First-principles data

At the r2SCAN level, ordered Sr0.5Ca0.5GaSn (#194) shows a states at the Fermi level of 0.24 per eV per atom.
According to r2SCAN, Ti6CoIr5 (#65) has a states at the Fermi level of 0.77 per eV per atom.